First-principles data

* ScZrIr2 [Cmmm, No. 65]: DFT (PBEsol) density of states within about 0.2 eV of the Fermi energy 0.516 states/eV per atom, avg. Fermi velocity v_F 5.503 10⁵ m/s, Voigt–Reuss–Hill shear modulus 64.52 GPa, VRH-averaged elastic modulus E 174.3 GPa, free-carrier plasma energy averaged over all directions 5.615 eV, (ρλ)_avg over directions 10.64 10⁻¹⁶ Ω m²
* ScNbIn [I4mm]: HSE03 density of states within about 0.2 eV of the Fermi energy 0.581 states/eV per atom, avg. Fermi velocity v_F 3.433 10⁵ m/s
* TiAuZnGa [Pmmm]: hybrid DFT (HSE06) density of states within about 0.2 eV of the Fermi energy 0.425 states/eV per atom, avg. Fermi velocity v_F 5.771 10⁵ m/s
* BaMg2In2 [I4/mmm, No. 139], on the lattice of BaMg2Au2: hybrid DFT (HSE06) density of states within about 0.2 eV of the Fermi energy 0.530 states/eV per atom
* Mo2P3 [P-6m2], +0.75% biaxial strain in the (0001) plane: WC density of states within about 0.2 eV of the Fermi energy 0.217 states/eV per atom
* Sr2PtAuN [P4/mmm, No. 123]: DFT (r2SCAN) density of states within about 0.2 eV of the Fermi energy 0.401 states/eV per atom, free-carrier plasma energy averaged over all directions 4.286 eV, intraband plasma frequency ω_p (E ∥ ab) 3.461 eV, intraband plasma frequency ω_p (E ∥ c) 5.582 eV, (ρλ)_avg over directions 16.54 10⁻¹⁶ Ω m², product of resistivity and electron mean free path in the ab plane 27.24 10⁻¹⁶ Ω m²
* Pb2Ge3C [Cm]: DFT (PBEsol) density of states within about 0.2 eV of the Fermi energy 0.150 states/eV per atom, Voigt–Reuss–Hill shear modulus 30.57 GPa, VRH-averaged elastic modulus E 78.35 GPa, Poisson's ratio from the Hill-averaged bulk and shear moduli 0.281, longitudinal sound velocity v_l (polycrystalline) 3.661 km/s, transverse sound velocity v_t of the polycrystalline aggregate 2.019 km/s
* La4SiSeS2 [P2/m, No. 10], on the lattice of Y4SiSeS2: DFT (r2SCAN) density of states within about 0.2 eV of the Fermi energy 0.349 states/eV per atom
* PtZnAgSb [F-43m]: DFT-LDA density of states within about 0.2 eV of the Fermi energy 0.564 states/eV per atom, avg. Fermi velocity v_F 5.558 10⁵ m/s
* Zr3PtCu2Al3 [P-62m, No. 189]: DFT (r2SCAN) density of states within about 0.2 eV of the Fermi energy 0.452 states/eV per atom
* CuAl [P4/mmm, No. 123]: DFT (PBEsol) density of states within about 0.2 eV of the Fermi energy 0.300 states/eV per atom, avg. Fermi velocity v_F 8.780 10⁵ m/s
* potassium hexafluoroplatinate(V) (KPtF6) [R-3, No. 148]: OFR2 density of states within about 0.2 eV of the Fermi energy 1.264 states/eV per atom
* BaZn2PtAu [I4mm, No. 107]: r2SCAN+SOC density of states within about 0.2 eV of the Fermi energy 0.405 states/eV per atom
* PdCo8 [I4/mmm, No. 139], +2% biaxial strain in the (001) plane: hybrid DFT (HSE06) (remark: doubtful: it relaxed to a cell whose proportions differ from the given one's by over 8%) density of states within about 0.2 eV of the Fermi energy 0.257 states/eV per atom, spin polarisation of the electronic states near the Fermi level -32.47 %, max. atomic spin moment m_s 2.228 μB, energy relative to the unstrained structure 3.515 meV atom⁻¹, average in-plane normal stress (+ tensile, − compressive) 2.091 GPa
* barium disilicide (BaSi2) [P6/mmm, No. 191], -0.5% uniaxial strain along [11-20]: revTPSS density of states within about 0.2 eV of the Fermi energy 0.570 states/eV per atom, avg. Fermi velocity v_F 5.665 10⁵ m/s, energy relative to the unstrained structure 0.071 meV atom⁻¹, uniaxial tensile stress (negative in compression) -0.211 GPa
* TiMoCN [R-3m, No. 166]: hybrid DFT (HSE06) density of states within about 0.2 eV of the Fermi energy 0.381 states/eV per atom
* TaPt2 [Immm, No. 71], +1.2% shear strain between [100] and [010]: DFT (r2SCAN) density of states within about 0.2 eV of the Fermi energy 0.498 states/eV per atom, avg. Fermi velocity v_F 6.328 10⁵ m/s, energy relative to the unstrained structure 1.094 meV atom⁻¹, shear stress component 1.857 GPa
* BaAu3Si [I4mm, No. 107]: OFR2 density of states within about 0.2 eV of the Fermi energy 0.414 states/eV per atom
* Au2Ag5 [C2/m, No. 12]: AM05 density of states within about 0.2 eV of the Fermi energy 0.264 states/eV per atom
* Sn2CSi [P-6m2]: DFT (PBEsol) density of states within about 0.2 eV of the Fermi energy 0.191 states/eV per atom
* MgNi2Al [P4/mmm], on the lattice of MgPt2Al: DFT (r2SCAN) density of states within about 0.2 eV of the Fermi energy 0.544 states/eV per atom, avg. Fermi velocity v_F 4.452 10⁵ m/s, free-carrier plasma energy averaged over all directions 5.334 eV, intraband plasma frequency ω_p (E ∥ ab) 5.088 eV, intraband plasma frequency ω_p (E ∥ c) 5.795 eV, (ρλ)_avg over directions 10.20 10⁻¹⁶ Ω m²
* CuSiSO2 [Pmc21], at 1 GPa: rVV10 density of states within about 0.2 eV of the Fermi energy 0.342 states/eV per atom, spin polarisation of the electronic states near the Fermi level -56.36 %
* Ta2MoN3 [R32, No. 155], -1% uniaxial strain along [0001]: r2SCAN+SOC density of states within about 0.2 eV of the Fermi energy 0.357 states/eV per atom, energy relative to the unstrained structure 2.323 meV atom⁻¹, uniaxial tensile stress (negative in compression) -7.132 GPa
* CeZn2GaAl [Imm2, No. 44]: PBEsol+SOC density of states within about 0.2 eV of the Fermi energy 2.066 states/eV per atom, max. atomic spin moment m_s 0.546 μB, maximum magnitude of the site-projected orbital moment 0.612 μB